DFT results

## Ti5VMn6 (Immm)
r2SCAN results
d ln M/d ln V: 4.01
bulk modulus: 69.2 GPa

## silver hollandite (AgMn4O8)
r2SCAN+U results
d ln M/d ln V: 0.51
bulk modulus: 163 GPa